Within PBEsol on r2SCAN geometries, Pb on Pt's site at the top of the slip by 1/6[11-2] on (111) in platinum in Fm3̄m (remark: not checked against measurements) is found to have a segregation energy (on the site nearest the fault plane, negative if bound) of -0.256 eV.

Within RPBE at r2SCAN's lattice, a pair made of C replacing O and N replacing O in bixbyite indium oxide in Ia3̄ (defect charge +3, C1 point symmetry) is found to have a bond length C-N (at the defect) of 1.300 Å.

An In atom (bonded to 5 O; 3.18 Å from the defect) at interstitial H (charge +1; as a hydroxyl; nearest metals In at 2.6 Å, In at 2.6 Å, In at 3.0 Å, In at 3.1 Å and In at 3.2 Å) in amorphous In-Ga-Zn oxide (In:Ga:Zn = 10:1:1) was studied in HSE06 on r2SCAN geometries (remark: such values missed their lab check, which had only other elements; a learned potential made the glass; includes a lasting rearrangement of the glass), where its quadrupole coupling C_Q of ¹¹⁵In equals -79 MHz.

the reaction Cu(hfac)2* → Cu(hfac)* + hfac* on Al-terminated θ-CuAl2(001) precovered with 2.7 CH3 per nm² (1.83 nm² cell, hfac: hexafluoroacetylacetonate) was studied in harmonic transition-state theory on RPBE//rev-vdW-DF2 (remark: the surface itself rearranges; it may split as it lands; the saddle has no imaginary mode on a rigid slab; may be too fast, as any rise to the separated fragments isn't counted), where its log10 of the forward rate constant in s⁻¹ (200 °C) equals 11.2, its log10 of the forward rate constant in s⁻¹ (300 °C) equals 11.4 and its log10 of the forward rate constant in s⁻¹ (400 °C) equals 11.6.

CaRu₂P₂ in I4/mmm (geometry optimized at the r²SCAN level) was studied in r2SCAN + SOC, where its mean Fermi velocity equals 6.68 ×10⁵ m/s.

a free-standing (01-11) film of 6 cation layers cut from hexagonal (P-3m1) La2O3 (hkl for a 3.9 × 3.9 × 6.1 Å cell, 2×1 in-plane cell, +5 H₂O per face per 55 Å²) was studied in r2SCAN+rVV10 (remark: not checked against measurements), where its spacing between cation layers 1 and 2 (counted from the surface, mean of both faces) equals 3.041 Å, its spacing between cation layers 2 and 3 (counted from the surface, mean of both faces) equals 3.017 Å and its spacing between cation layers 3 and 4 (counted from the surface, mean of both faces) equals 2.954 Å.

A large monolayer island on the (110) surface of tungsten in Im3̄m (no reconstruction, equilibrium shape at 0 K from the energies of steps running along [11̄0], [11̄1] and [001]) was studied in DFT-PBEsol (remark: the same calculation in r2SCAN+rVV10 missed its lab check), where its ratio of the island's greatest width to its least equals 1.44, its share of the island's perimeter (taken by the step along [1-10]) equals 6 %, its share of the island's perimeter (taken by the step along [1-11]) equals 82 % and its share of the island's perimeter (taken by the step along [001]) equals 11 %.

Within detailed balance with unit sticking on optB88-vdW//rev-vdW-DF2, TiCl₄/C49-TiSi₂(021) (Si-terminated, a < c < b) (remark: the same calculation in rev-vdW-DF2 missed its lab check on binding energies) is found to have a log10 of the desorption rate constant in s⁻¹ (200 °C) of 10.3, a log10 of the desorption rate constant in s⁻¹ (300 °C) of 11.2 and a log10 of the desorption rate constant in s⁻¹ (400 °C) of 11.7.

Within r2SCAN+rVV10, tetragonal (P42/nmc) HfO2 with Zr on 25% of the cation sites, with the dopants filling adjacent cation planes in turn, normal to the polar phase's b axis (stress-free, Hf24Zr8O64 cell) is found to have a mean Bader charge of Zr of 2.70 e, a mean Bader charge of Hf of 2.74 e and a mean Bader charge of O of -1.36 e.

The reaction SiH3CH3(g) → SiH2CH3* + H* (dissociative adsorption; SiH2CH3 goes to the C atom and H to the Si atom) at an atom of a step's edge and the lower terrace's nearest (bare Si and bare C) on otherwise H-covered 4H-SiC(000-1) with bilayer steps (2.62 nm² cell) was studied in RPBE//r2SCAN+rVV10 (remark: r2SCAN+rVV10 missed its lab check on barriers; a barrierless path may exist; a lower path may exist; the saddle may be that of another motion), where its activation barrier (from the adsorbed state) equals 0.04 eV, its transition-state energy (relative to the separated reactants) equals 0.11 eV, its reverse barrier equals 1.64 eV and its overall barrier (largest rise from any state to a later one) equals 0.11 eV.

missing oxygen atom in amorphous In-Ga oxide with an In-to-Ga atomic ratio of 2:1 (sample-averaged, EF = CBM, ½O₂ reference) was studied in DFT-r2SCAN (remark: a learned potential made the glass; not checked against measurements), where its lowest formation energy plus long-range migration barrier (charge +2) equals 2.58 eV.

Within r2SCAN on r2SCAN+rVV10 geometries, the reaction B-O + H2O → B-OH + H-O of one molecule with one B-O bond in BSG dielectric containing four boron atoms per 15 silicon atoms (represented by Si₃₀B₈O₇₂) (mean from a sample of 3 typical bonds) (remark: the same calculation in r2SCAN+rVV10 missed its lab check on reaction energies; the glass is a bond-switching model) is found to have a reaction energy (from the free gas and the empty glass, negative if favourable) of -0.11 eV.

gaseous WF5(OMe) was studied in PBE0-D3(BJ), where its shortest W-F distance (centre to ligand) equals 1.842 Å, its longest W-F distance (centre to ligand) equals 1.857 Å, its W-O distance (centre to ligand) equals 1.810 Å, its intrinsic atomic orbital charge on the central W equals 2.38 e and its Bader charge on the central W equals 3.49 e.

An O atom (bonded to 2 In, 1 Ga and 1 Zn; 3.60 Å from the defect) at an O vacancy (charge 0; the missing O was bonded to 1 In, 1 Ga and 2 Zn; nearest metals Ga at 1.8 Å, Zn at 1.9 Å, Zn at 2.4 Å, In at 2.5 Å and In at 3.4 Å) in a-InGaZnO (In:Ga:Zn = 3:1:2) was studied in LAK on r2SCAN geometries (remark: such values missed their lab check; a learned potential made the glass), where its quadrupole coupling C_Q of ¹⁷O equals 1.03 MHz.

SiH₃SiH₂SiH₂ on the Mo/Si-terminated (110) surface of tetragonal MoSi₂ was studied in rev-vdW-DF2 (remark: a bond is so stretched that an adsorbate may be little more than its pieces), where its net Bader charge on the adsorbate equals -0.65 e, its work function change on adsorption (one adsorbate per 1.25 nm²) equals 0.02 eV and its highest harmonic wavenumber of the adsorbate equals 2111 cm-1.

Within optB88-vdW//rev-vdW-DF2, CO on the (110) surface of molybdenum precovered with 11.4 oxygen atoms per nm² (supercell area of 1.75 nm²) (remark: the same calculation in rev-vdW-DF2 missed its lab check on clean surfaces; the layer rearranges into a higher form than its reference, and a lower one may exist; the layer has a lower arrangement that the search missed) is found to have an adsorption energy (negative if bound) of -1.13 eV.

Vacancy-assisted Ag migration in ruthenium aluminide in Pm3̄m (on the Al sublattice, in a pair with one Al vacancy) was studied in RPBE on r2SCAN geometries (remark: not checked against measurements; a structure wasn't relaxed in its final electronic state; a lower, disordered structure isn't counted; the vacancy wasn't relaxed in its final electronic state), where its solute-vacancy binding energy (positive if they attract) equals 0.49 eV.

Within DD-r2SCAN, C on O's site in β-Ga2O3 in C2/m (on the O site with 4 Ga neighbours at a mean 2.01 Å, net spin 1 μB at charge -1 and 0 μB at charge -2, in a metastable form at charge -1) is found to have a transition level above valence band (-1/-2) of 4.11 eV and a transition level below conduction band (-1/-2) of 1.43 eV.

An ordered monolayer of the carboxylic acid C3H6O2 (R-COOH → RCOO* + H*, R = ethyl, H* on a surface anion) on bare monoclinic HfO2(001) was studied in optB88-vdW on rev-vdW-DF2 geometries (remark: not checked against measurements; a small difference, which magnifies errors; at one density or more, includes a rearrangement of the surface), where its reaction energy per added molecule (on going from 2.53 to 3.79 per nm², negative if favourable) equals -2.0 eV.

An In atom (bonded to 5 O; to 6 O without the defect; 2.42 Å from the defect) at an O vacancy holding one H (charge +1; as H on metal; the missing O was bonded to 2 In and 2 Zn; nearest metals Zn at 2.0 Å, Zn at 2.1 Å, In at 2.1 Å, In at 2.4 Å and Zn at 3.4 Å) in In-Zn-O in the amorphous phase (In:Zn at. ratio 1:2) was studied in LAK on r2SCAN geometries (remark: such values missed their lab check, which had only other elements; a learned potential made the glass), where its quadrupole coupling C_Q of ¹¹⁵In equals -257 MHz.

an adlayer of Me-amd on Co(0001) (1.33 nm² cell, Me-amd: N,N'-dimethylacetamidinate) was studied in RPBE//rev-vdW-DF2 (remark: not checked against measurements; a forced packing, past saturation), where its mean formation energy per adsorbate (4.5 per nm², against CH4(g), NH3(g) and H2(g)) equals 7.27 eV.

an isolated neutral Ni–Nb atom pair (energetically lowest electronic state obtained) was studied in scalar-relativistic r2SCAN, where its energy of the next electron configuration found above the lowest (0.9 Å apart) equals 0.24 eV, its energy of the next electron configuration found above the lowest (1 Å apart) equals 0.02 eV, its energy of the next electron configuration found above the lowest (1.1 Å apart) equals 0.19 eV, its energy of the next electron configuration found above the lowest (1.2 Å apart) equals 0.26 eV, its energy of the next electron configuration found above the lowest (1.3 Å apart) equals 0.16 eV and its energy of the next electron configuration found above the lowest (1.4 Å apart) equals 0.08 eV.

Within DFT-HSE06, a vacancy of Si in Si2N2O in Cmc21 (charge -1, spin 1/2, about C1 symmetry, nucleus: O with 2 Si at 1.62 to 1.63 Å, 2.64 Å from the atom with the most spin) (remark: this charge is never the stable one) is found to have a principal ¹⁷O hyperfine value (smallest in size) of 0.02 MHz, a principal ¹⁷O hyperfine value (middle in size) of -0.06 MHz, a principal ¹⁷O hyperfine value (largest in size) of -19.4 MHz and a core-polarization part of the isotropic ¹⁷O hyperfine coupling of 5.06 MHz.

An O atom (neighbours Ga at 1.83 Å (which has 5 O), In at 2.08 Å (5 O), In at 2.35 Å (5 O); 3.04 Å from the defect) at an O vacancy (charge +1; the missing O was bonded to 1 In and 2 Ga; nearest metals In at 1.7 Å, Ga at 2.0 Å, Ga at 2.0 Å, Ga at 3.6 Å and Ga at 3.8 Å) in a-InGaZnO (In:Ga:Zn = 1:2:1) was studied in LAK on r2SCAN geometries (remark: not checked against measurements; a learned potential made the glass; this form is never the stable one in HSE06), where its isotropic ¹⁷O hyperfine coupling equals -65.8 MHz, its principal ¹⁷O hyperfine value (smallest in size) equals -57.6 MHz, its principal ¹⁷O hyperfine value (middle in size) equals -57.9 MHz and its principal ¹⁷O hyperfine value (largest in size) equals -81.8 MHz.

gaseous ZrCp(NMe2)3 (name: (cyclopentadienyl)tris(dimethylamido)zirconium) was studied in binary-encounter-Bethe (BEB) theory on Hartree-Fock orbitals with an ωB97M-V threshold (remark: not checked against measurements; Hartree-Fock's electronic state may differ from DFT's), where its total electron-impact ionization cross section at 8 eV equals 0.216 Å², its total electron-impact ionization cross section at 10 eV equals 1.20 Å², its total electron-impact ionization cross section at 12 eV equals 2.90 Å², its total electron-impact ionization cross section at 15 eV equals 6.13 Å², its total electron-impact ionization cross section at 20 eV equals 14.0 Å² and its total electron-impact ionization cross section at 30 eV equals 25.9 Å².

calcium fluoride in Fm3̄m (C1 fluorite lattice, fully relaxed shear along [110] on the (001) plane) was studied in DFT-r2SCAN (remark: past the first instability in r2SCAN), where its shortest Ca-F distance (among the unstrained crystal's neighbours, at the highest stress) equals 2.22 Å, its longest Ca-F distance (among the unstrained crystal's neighbours, at the highest stress) equals 2.69 Å, its shortest F-F distance (among the unstrained crystal's neighbours, at the highest stress) equals 2.66 Å and its longest F-F distance (among the unstrained crystal's neighbours, at the highest stress) equals 2.99 Å.

Within ωB97X-D3(BJ), gaseous InCl2(OPh)⁺ (doublet, cation of: dichloro(phenoxo)indium) is found to have a shortest In-Cl distance (center to ligand) of 2.238 Å, a longest In-Cl distance (center to ligand) of 2.252 Å, a In-O distance of 2.085 Å, a Cl-In-Cl angle of 141 degrees, a smallest Cl-In-O angle of 107 degrees and a largest Cl-In-O angle of 112 degrees.

the aqueous conversion of [Zn(C2H4NO2)2(H2O)2] (octahedral, singlet, ligand bound by 2 amine N and 2 carboxyl O) to [Zn(C2H4NO2)2(H2O)] (trigonal bipyramidal, singlet, ligand bound by 2 amine N and 2 carboxyl O) (balanced by liquid water; ligand, in any protonation state: glycinate) was studied in ωB97M-V/SMD//B3LYP-D4 with 12 explicit outer waters and a learned potential's vibrations (remark: not checked against measurements; unsure by about 10 kJ/mol), where its standard Gibbs energy change at 25 °C equals 7.0 kJ/mol.

The reaction Cl* + SiMe3* → SiMe3Cl (ligand's removal by a reducing agent's fragment; following SiMe3Cl → SiMe3* + Cl*; the grafted Si is bonded to three Cu of the surface) on bare Cu(111) (0.88 nm² cell) was studied in transition-state theory on r2SCAN+rVV10 (remark: not checked against measurements), where its log10 of the rate constant of crossing the barrier in s⁻¹ (100 °C) equals -6.5, its log10 of the rate constant of crossing the barrier in s⁻¹ (200 °C) equals -2.4, its log10 of the rate constant of crossing the barrier in s⁻¹ (300 °C) equals 0.3 and its log10 of the rate constant of crossing the barrier in s⁻¹ (400 °C) equals 2.2.

Within DFT-r2SCAN, Mg on Al's site at the threading edge (a-type) dislocation in aluminum nitride in P6₃mc (Burgers vector 1/3⟨11-20⟩, line along [0001], glide plane (1-100), core structure: 4 ring, one defect per 10.0 Å of line) (remark: not checked against measurements) is found to have a transition level above the bulk valence band (0/-1, at the core) of 0.91 eV and a transition level above the bulk valence band (0/-1, in the bulk) of 0.30 eV.

Within HSE06-D3(BJ)//r2SCAN+rVV10, the reaction Cl* + H* → HCl(g) (recombinative desorption) at the two atoms of one dimer (Si-Cl and Si-H) on otherwise clean Si₀.₂₅Ge₀.₇₅(001)-2x1 (2.51 nm² supercell) (remark: not checked against measurements; one random arrangement of the alloy) is found to have a reaction energy (to the separated products) of 2.79 eV.

the gas-phase ion-pair formation e⁻ + CuCp(NMe3) → Cu(NMe3)⁺ + Cp⁻ + e⁻ was studied in B2GP-PLYP-D3(BJ)//ωB97X-D3(BJ) (remark: not checked against measurements), where its thermochemical threshold energy at 0 K equals 7.06 eV.